Q: What does DFT (r2SCAN) give for the (10-10) surface of InSbTe2 (space group R-3m) (7.7 Å film)?
A: The surface energy per unit area is 0.25 J m-2.

Q: What does SOGGA give for the (101) facet of AsTiV (space group P4/nmm, tetragonal) (9.5 Å film) (remark: doubtful: it includes the strain energy of another functional's geometry)?
A: The surface energy per unit area is 2.64 J m-2.

Task: estimate the HSE12s result for the (001) facet of Ga2IrZr (space group Cmcm, orthorhombic) (12.8 Å film) (remark: doubtful: it includes the strain energy of another functional's geometry).
Answer: surface energy per unit area 1.81 J m-2

Task: estimate the HSEsol result for the (001) surface of BiF2Cl (space group Cmcm) (14.3 Å film) (remark: doubtful: it includes the strain energy of another functional's geometry).
Answer: surface energy per unit area 0.29 J m-2

Task: estimate the r2SCAN+SOC result for the (11-20) facet of AgBPdPt (space group R3m, rhombohedral) (6.1 Å film) (remark: doubtful: it includes the strain energy of another functional's geometry).
Answer: surface energy per unit area 1.39 J m-2

Q: What does BEEF-vdW give for the (11-20) facet of CoCuPt2 (space group R-3m, rhombohedral) (13.4 Å film) (remark: doubtful: it includes the strain energy of another functional's geometry)?
A: The surface energy per unit area is 1.85 J m-2.

Task: estimate the vdW-DF-cx result for the (010) facet of Ag4La5 (space group C2/m, monoclinic) (6.0 Å film) (remark: doubtful: it includes the strain energy of another functional's geometry).
Answer: surface energy per unit area 1.13 J m-2

Q: What does DFT (r2SCAN) give for the (11-20) facet of C2Hf3S2Sc (space group P3m1, trigonal) (6.7 Å film)?
A: The surface energy per unit area is 2.37 J m-2.

Task: estimate the WC result for the (010) facet of Al4Cu5Ni (space group Cm, monoclinic) (8.1 Å film) (remark: doubtful: it includes the strain energy of another functional's geometry).
Answer: surface energy per unit area 1.76 J m-2

Q: What does hybrid DFT (HSE06) give for the (100) facet of C5NbZr5 (space group C2/m, monoclinic) (4.9 Å film) (remark: doubtful: it includes the strain energy of another functional's geometry)?
A: The surface energy per unit area is 3.92 J m-2.

Task: estimate the DFT (PBEsol) result for the (11-20) facet of AsC2GaTi4 (space group P-6m2, hexagonal) (7.7 Å film).
Answer: surface energy per unit area 2.38 J m-2

Q: What does hybrid DFT (HSE06) give for the (11-20) facet of ordered Hg0.5Zn0.5S (space group R3m, rhombohedral) (4.0 Å film)?
A: The surface energy per unit area is 0.20 J m-2.

Task: estimate the DFT (r2SCAN) result for the (11-20) facet of AsAuC2Ta4 (space group P-6m2, hexagonal) (4.8 Å film).
Answer: surface energy per unit area 2.40 J m-2

Q: What does hybrid DFT (HSE06) give for the (110) surface of Sr2Mn2SnO8 (space group C2/m) (10.4 Å film)?
A: The surface energy per unit area is 0.80 J m-2.

Q: What does MACE-MPA-0 (machine-learned potential) give for the (11-20) surface of Co4NiCu2 (space group R3m) (4.9 Å film)?
A: The surface energy per unit area is 2.16 J m-2.

Q: What does BLYP give for the (100) surface of Sr2Ni3 (space group Immm) (6.3 Å film)?
A: The surface energy per unit area is 0.97 J m-2.